* adsorbed AlCl3 on W(110): RPBE//rev-vdW-DF2 (remark: the same calculation in rev-vdW-DF2 missed its lab check; some starts fell apart, so it may be short-lived) adsorption energy (negative values indicate binding) -1.43 eV, E<sub>form</sub> (ref. Al(s), HCl(g), H<sub>2</sub>(g)) -4.31 eV